Simulation summary

Sc2Mg2Cu2AuZn in P-4m2, tetragonal
functional: r2SCAN
DOS at E_F: 0.54 per eV per atom

MoPd3 in Pmmn, orthorhombic
functional: r2SCAN
DOS at E_F: 0.68 per eV per atom

Ca4Pd in Ibam, orthorhombic
functional: r2SCAN
DOS at E_F: 0.75 per eV per atom

Ti11Au4Zn9 in Cmmm, orthorhombic
functional: r2SCAN
DOS at E_F: 0.50 per eV per atom